compound & space group & method & remark & energy relative to the composition-weighted average of Ag$_{2}$Cr$_{3}$S$_{6}$Te and Ag$_{2}$Cr$_{3}$Se$_{6}$Te in their P$\bar{6}$2m forms [meV/atom] \\
\hline
Ag$_{2}$Cr$_{3}$SeS$_{5}$Te & #143 & r2SCAN meta-GGA & doubtful: it includes the strain energy of another functional's geometry & -3.239 \\